Calculated properties

Compound; Symmetry; Functional; Bulk modulus [GPa]
MgAgAsO4; No. 63; MACE-MPA-0+D3(BJ) (machine-learned potential); 106
Ba2Ag5BiSe5S; No. 8; PET-MAD-S 1.6+D3(BJ) (machine-learned potential); 51
MgZrPdAg; F-43m; DFT-HSE06; 111
Rb2Li2OBr2; No. 139; MACE-MPA-0 (machine-learned potential); 17
Ta3NbW2Mo2; No. 107; MACE-MPA-0 (machine-learned potential); 279
RuAl2; I4/mmm; DFT-PBEsol; 179
NbZr3CN3; No. 25; DFT-PBEsol; 274
Ta2CoAl3; No. 166; BEEF-vdW; 175